DFT results

the reactant complex of the gas-phase reaction Ru(C2H5)Cp(CO)2 + SiCl(OSiH3)3 → RuCpCl(CO)2 + Si(OSiH3)3(CH2CH3) (singlet; second reactant: a molecular model of a chloride; surface modeled: silica) was studied in ωB97X-D3(BJ), where its d(Ru–C) for the bond broken by the reaction equals 2.13 angstrom, its bond order (Mayer) of the Ru–C bond broken on going from reactants to products equals 0.92, its d(Si–Cl) for the bond broken by the reaction equals 2.04 angstrom, its bond order (Mayer) of the Si–Cl bond broken on going from reactants to products equals 1.17, its d(Ru–Cl) for the bond formed by the reaction equals 4.81 angstrom and its Ru-Cl Mayer bond order (bond formed by the reaction) equals 0.00.

Within PBEsol with spin–orbit coupling + Landauer transport, the Σ15 (5-12)[11-2] symmetric tilt grain boundary in fcc Au (remark: the same calculation in r2SCAN missed its lab check) is found to have an areal resistance of 0.255 fΩ m², a R̄ of 18.4 % and a Landauer–Büttiker conductance per unit area of 0.7217 ×10¹⁵ S/m².